Calculated properties

## gaseous MnI(CO)5⁺, doublet, cation of: pentacarbonyliodomanganese
r2SCAN-D4//ωB97X-D3(BJ) results
electronic energy of the sextet relative to the doublet: 1.94 eV

## gaseous MnBr(CO)5⁺, doublet, cation of: bromopentacarbonylmanganese
r2SCAN-D4//ωB97X-D3(BJ) results
remark: a ground state's spin is unsure
electronic energy of the sextet relative to the doublet: 1.62 eV